Simulation summary

amorphous In-Ga-Zn-O (In:Ga:Zn = 10:1:1), In atom (bonded to 5 O; 2.89 Å from the defect) at interstitial H (charge +1; as a hydroxyl; nearest metals Zn at 2.5 Å, In at 2.8 Å, In at 2.9 Å, In at 2.9 Å and In at 3.0 Å) / r2SCAN (remark: such values missed their lab check, which had only other elements; a learned potential made the glass) / nuclear quadrupole interaction constant C_Q(¹¹⁵In) 285 MHz / electric field gradient asymmetry parameter 0.38